Compound & Symmetry & Case & Method & Remark & Result \\
\hline
Ga$_{2}$Se$_{5}$ & I4/m & - & r2SCAN+D4 & - & mass density 5.17 g cm⁻³; signed distance to the hull of all other phases (positive above) 43 meV per atom \\
LiTiCu4 & F-43m & - & r2SCAN & - & cell volume per atom 13 Å^3/atom \\
BaRu$_{2}$Sb$_{2}$ & I4/mmm & - & r2SCAN & - & cell volume per atom 25 Å^3/atom \\
Cu$_{2}$O$_{2}$Sr & I4$_{1}$/amd & gap: HSE06, wavelength: 589, thickness: 500 & r2SCAN with independent particles and HSE06's gap, where absorption reaches 1 per μm & - & optical absorption edge taken at α = 1 μm⁻¹ 3.20 eV \\
CsPbSb & Cmc21 & - & r2SCAN+rVV10 & - & cell volume per atom 39 Å^3/atom \\
Ge$_{3}$S$_{2}$Se & Pnma & - & evGW0 from r2SCAN & - & E$_{g}$^dir (evGW₀) 1.90 eV \\
LuCrB4 & Pbam & - & r2SCAN & - & mass density 7.95 g cm⁻³; signed distance to the hull of all other phases (positive above) -135 meV per atom; atomization energy per atom 6.16 eV per atom; total density of states (TDOS) at E$_{F}$ 0.03 per eV per atom \\
LuTiTaO6 & P3 & - & HSE06 & - & calculated bandgap 5.1 eV \\
LiSbSr & P$\bar{6}$2m & - & r2SCAN & - & CBM effective mass 0.32 m_e \\
NaBrO2 & C2/c & - & r2SCAN & without LO-TO splitting & ω$_{max}$(Γ) 709 cm^-1 \\
GeMg$_{3}$ & Fm$\bar{3}$m & - & r2SCAN & - & energy width of the hyperbolic regime 0.00 eV; C*$_{ab}$ 5; L* 88; a* (CIE 1976 L*a*b*) 0.00; yellowness (b*) -5; smallest eigenvalue of the plasma frequency tensor 7.26 eV \\
monoclinic GaInO$_{3}$ & - & - & a calculation of effective masses (r2SCAN on HSE06's structure, without spin-orbit coupling) & - & effective hole mass m$_{h}$* along the direction of smallest mass 1.56 m_e; effective hole mass m$_{h}$* along the direction of largest mass 24.3 m_e; separation ΔE between the top valence band and the next lower band at the hole band edge 0.34 eV; minimum energy separation to the next conduction band for states near the CBM 3.74 eV; smallest energy separation to the next band among states near the valence band maximum 0.10 eV; splitting between the spin-up and spin-down conduction band minima 0.00 eV \\
niobium monotelluride & Fm$\bar{3}$m & - & PBEsol & - & cell volume per atom 22 Å^3/atom \\
Be$_{2}$Pd$_{3}$ & I4/mmm & - & r2SCAN & - & formation energy -0.6 eV per atom \\
CuLaP & P6$_{3}$/mmc & - & r2SCAN+rVV10 & - & mass density 6.52 g cm⁻³; signed distance to the hull of all other phases (positive above) 74 meV per atom; atomization energy per atom 5.11 eV per atom; total density of states (TDOS) at E$_{F}$ 0.76 per eV per atom \\
BiBr$_{3}$Sr$_{3}$ & Pm$\bar{3}$m & - & r2SCAN & - & mass density 4.35 g cm⁻³; signed distance to the hull of all other phases (positive above) 15 meV per atom; atomization energy per atom 3.63 eV per atom \\